DFT results

ωB97M-V//ωB97X-D3(BJ) gives the gas-phase dissociative electron attachment e⁻ + Mg(OAc) → Mg + OAc⁻ (remark: not checked against measurements) a thermochemical threshold energy at 0 K of 0.23 eV.

DFT (r2SCAN) gives interstitial H in amorphous In-Ga-Sn-Zn oxide (In:Ga:Sn:Zn = 2:1:1:2) (Q = -1, H coordination: 1 × Zn at 1.58 Å, 2 × In at 1.93, 2.37 Å, H to nearest O: 2.38 Å) (remark: a learned potential made the glass; this method's wavenumbers just missed their lab check) a highest harmonic wavenumber of H of 1915 cm-1 and a Bader charge of H of -0.47 e.

r²SCAN+rVV10 predicts that SiH3(NMe2) adsorbed on bare RuAl(110) (1.00 intact molecules per nm²) (remark: at best metastable, as a reacted form is lower in r2SCAN+rVV10) has a deformation energy of the surface of 0.14 eV, a deformation energy of the adsorbate of 0.23 eV, an interaction energy of the deformed adsorbate and surface of -1.52 eV and a nonlocal dispersion term of the adsorption energy of -0.45 eV.

hybrid DFT (HSE06) predicts that a H–H defect pair (H_i–H_i) in 2H-aluminium nitride (charge -1, spin 1/2, about C3v symmetry, nucleus: Al with 4 N at 1.88 to 1.89 Å, 3.83 Å from the atom with the most spin, mean of 3 alike) (remark: this charge is never the stable one) has a quadrupole coupling eQVzz/h of ²⁷Al of 0.60 MHz, a net spin on the atom (in its Voronoi cell) of 0.003 electrons, a net p spin on the atom (in its PAW sphere) of 0.001 electrons and a net d spin on the atom (in its PAW sphere) of 0.001 electrons.

DFT-PBEsol predicts that TiO2:Er,Ta (rutile, 1 Er_Ti + 1 Ta_Ti in 8 f.u.) (stress-free Cm structure, most stable atomic arrangement found, ideal rutile cell setting (a ≤ b)) (remark: the same calculation in PBEsol on the r2SCAN+rVV10 structure missed its lab check) has an optical permittivity along a of 6.20, an optical permittivity along b of 6.20 and an optical permittivity along c of 7.24.

ωB97M-V//ωB97X-D3(BJ) gives gaseous FeCpH(CO)2 (name: dicarbonyl(cyclopentadienyl)hydridoiron) (remark: not checked against measurements) a vertical ionization energy of 7.86 eV, an adiabatic ionization energy of 7.39 eV and an anion vertical detachment energy of 0.66 eV.

transition-state theory on r²SCAN+rVV10 with RPBE's prefactor predicts that a single Au adatom on the Ni(111) surface (remark: this method missed its lab check on barriers; only a scale, as the barrier is under 3 kT) has a rate per path of hopping in the easiest direction (250 °C) of 1.1e+11 s⁻¹ and a rate per path of hopping in the easiest direction (400 °C) of 1.8e+11 s⁻¹.

ωB97M-V/SMD//B3LYP-D4 gives the intermediate in the aqueous cleavage of the Si-N bond of Si(OH)3-NHSi(CH3)3 (a cluster model of SiCN) by water (3 further explicit waters, in pure water, associative path; at this point: adduct) a Si-N Wiberg bond order (bond to the leaving group) of 0.42, an intrinsic atomic orbital charge on the central Si of 1.85 e and an intrinsic atomic orbital charge on the leaving N of -0.91 e.

r²SCAN with HSE06 band edges + a polaron self-interaction correction predicts that Mg in an interstitial position (Mg_i) in monoclinic zirconium oxide (P21/c, no. 14) (remark: a lower state may be missing; the host's gap may be too narrow; the carriers probably lie mostly on the host's atoms) has a transition level above valence band (+2/+1) of 4.39 eV and a transition level below conduction band (+2/+1) of 0.82 eV.

ωB97X-D3(BJ) predicts that gaseous SbCl4⁻ (singlet, anion of: antimony tetrachloride) has a zero-point energy of 0.111 eV, a lowest harmonic wavenumber of 76 cm-1 and a highest harmonic wavenumber of 368 cm-1.

scalar-relativistic r²SCAN predicts that a pair of neutral O and Tc atoms in vacuum (lowest-lying state found, unrestricted orbitals) has a net number of unpaired spins (0.45 Å apart) of 1, a net number of unpaired spins (0.5 Å apart) of 1, a net number of unpaired spins (0.6 Å apart) of 1, a net number of unpaired spins (0.7 Å apart) of 1, a net number of unpaired spins (0.8 Å apart) of 1 and a net number of unpaired spins (0.9 Å apart) of 1.

RPBE//r²SCAN+rVV10 predicts that the etch step (*Si)3SiCl + MeOH(g) → (*Si)3Si(OCH3) + HCl(g) (MeOH replacing Cl) on Si(111), with one Cl on each top Si atom (1.15 nm² cell) (remark: not checked against measurements) has an adsorption energy before reaction (negative if bound) of 0.09 eV, a reaction energy (from the separated reactants to the separated products) of 0.20 eV, a reaction energy (from the separated reactants to the adsorbed products, before desorption) of 0.27 eV and a desorption energy of the gaseous product of -0.07 eV.

PBEsol + Landauer transport predicts that Co at the Σ11 STGB (boundary plane (113), tilt axis [1-10]) in fcc Cu (substitutional solute on the Cu site, 4.72 atoms nm⁻²) (remark: the same calculation in r2SCAN missed its lab check on pure metals' clean boundaries; the solute hardly binds there; the solute's site lies off the boundary plane; the functionals differ widely on the added resistance; what a magnetic solute adds depends strongly on the functional; may not be converged) has a specific resistance of one spin channel alone (spin up) of 0.212 fΩ m² and a specific resistance of one spin channel alone (spin down) of 1.51 fΩ m².

LAK on r²SCAN geometries predicts that F-43m InP containing 6.1×10²⁰ cm⁻³ of Te_P defects (3.12% of P sites) (periodic impurity array (q = 0), undoped r2SCAN+rVV10 latt. params., w/o SOC) (remark: the same calculation in HSE06 missed its lab check) has a computed change in the band gap on doping (between the host-like band edges) of 0.009 eV.

scalar-relativistic r²SCAN predicts that an isolated pair of neutral Rb and Sb atoms (lowest electronic state found, the interaction energy over the bare nuclei's repulsion) (remark: not checked against measurements) has a screening function (1.3 Å apart) of 0.00361, a screening function (1.4 Å apart) of 0.00270, a screening function (1.5 Å apart) of 0.00201, a screening function (1.6 Å apart) of 0.00149, a screening function (1.8 Å apart) of 0.000815 and a screening function (2 Å apart) of 0.000444.

r²SCAN + Boltzmann transport with a constant mean free path gives Zr2SbP (P63/mmc) (r2SCAN structure) (remark: this method missed its lab check) an apparent carrier density from the size of the mean Hall coefficient at 295 K of 0.542 ×10²² cm⁻³ and a Hall mobility at 295 K per nm of mean free path of 3.03 cm²/(V s).